When a (100) slab of orthorhombic Sc₂MnRh₃ [Cmmm] (8.7-Å-thick slab) is calculated with HSEsol, the calculated band-gap energy is 0.00 eV.

When the (101) surface of Pd4Bi3 [I4/mmm] (10.4 Å film) is calculated with DFT-PBEsol, the calculated band-gap energy is 0.00 eV.

When monoclinic Ta₂W₃S₁₀ [Cm] is calculated with DFT (r2SCAN), the calculated band-gap energy is 0.00 eV.

When a (010) slab of orthorhombic Ti₃C₂N [Immm] (8.5-Å-thick slab) is calculated with hybrid DFT (HSE06), the calculated band-gap energy is 0.00 eV.

We ran DFT (r2SCAN) on a sheet of VSiTe [P4/nmm] (2 layers) and found that its calculated band-gap energy is 0.00 eV.

When a (100) slab of β-AgGaO₂ (13.6-Å-thick slab) is calculated with DFT-PBEsol (remark: doubtful: the gap is so narrow that the bands may be crossed or inverted), the calculated band-gap energy is 0.11 eV. Measurements on bulk AgGaO2 (β, cristobalite structure, Pna21) find a band gap of 2.18 eV.

When a (110) slab of orthorhombic Cd₂HgTe₃ [Cmc2₁] (13.8-Å-thick slab) is calculated with HSE12s, the calculated band-gap energy is 1.79 eV.

When a (110) slab of tetragonal Mg₃VRh₄ [P4/mmm] (4.3-Å-thick slab) is calculated with hybrid DFT (HSE06), the calculated band-gap energy is 0.00 eV.

We ran r2SCAN+D3(BJ) on a sheet of Sb3Se4 [R-3m] (2 layers) and found that its calculated band-gap energy is 0.00 eV.

When a (010) slab of monoclinic BaAuBiSe₃ [P2₁/m] (6.4-Å-thick slab) is calculated with hybrid DFT (HSE06) (remark: doubtful: the cells may differ in a second way, such as a distortion that only some of them made, so their differences needn't come from the stated change), the calculated band-gap energy is 1.36 eV.

When the (110) surface of Hf2Nb2CN3 [P2/m] (8.0 Å film) is calculated with HISS, the calculated band-gap energy is 0.00 eV.

When a (11-20) slab of hexagonal RbCaCO₃F [P-6m2] (7.7-Å-thick slab) is calculated with hybrid DFT (HSE06), the calculated band-gap energy is 5.22 eV.

When a (100) slab of triclinic Pb₂Sn₂S₃Te [P-1] (13.8-Å-thick slab) is calculated with HISS (remark: doubtful: the cells may differ in a second way, such as a distortion that only some of them made, so their differences needn't come from the stated change), the calculated band-gap energy is 1.41 eV.

When a (110) slab of tetragonal Ta₈Nb [I4/mmm] (13.9-Å-thick slab) is calculated with hybrid DFT (HSE06), the calculated band-gap energy is 0.00 eV.

When a (100) slab of orthorhombic CdZn₂STe₂ [Imm2] (12.6-Å-thick slab) is calculated with hybrid DFT (HSE06), the calculated band-gap energy is 2.22 eV.

We ran DFT (LDA) on tetragonal Zr₂PdAl [P4/mmm] and found that its calculated band-gap energy is 0.00 eV.